Within DFT (r2SCAN), V_O with added H near the a-ZrO2/a-Al2O3 interface (5.4 Å deep in a-ZrO2, measured from interface 1) (remark: one site in one model; a metastable level in HSE06; the glass itself may hold the carrier; includes a wider rearrangement of the stack; its depth differs with its charge; the same calculation in HSE06 missed its lab check) is found to have an ε(+1/0) − E_VBM, a-ZrO2 of 3.62 eV and an ε(0/-1) − E_VBM, a-ZrO2 of 3.50 eV.